Calculated properties

CaPd2Zn (space group R-3m) was studied in r²SCAN, where its resistivity times mean free path along worst axis equals 22.4 ×10⁻¹⁶ Ω m².

Within r²SCAN, ScCoPdIn (space group F-43m) is found to have an electrons per atom (filled shells, Sc 3d) of 1.9, a band centre from the Fermi level (filled shells, Sc 3d) of -2.17 eV, an electrons per atom (filled shells, Co 3d) of 7.8, a band centre from the Fermi level (filled shells, Co 3d) of -2.06 eV, an electrons per atom (filled shells, Pd 4d) of 9.3 and a band centre from the Fermi level (filled shells, Pd 4d) of -3.56 eV.

Ti₂CP (space group P6₃/mmc) was studied in r²SCAN, where its mean Bader basin volume (Ti) equals 8.7 Å³, its mean Bader basin volume (C) equals 13.7 Å³ and its mean Bader basin volume (P) equals 19.4 Å³.

Within r2SCAN+rVV10, Hg₂AsCl₂ (space group C2/m) is found to have a mean Bader basin volume (Hg) of 24.8 Å³, a mean Bader basin volume (As) of 22.2 Å³ and a mean Bader basin volume (Cl) of 27.4 Å³.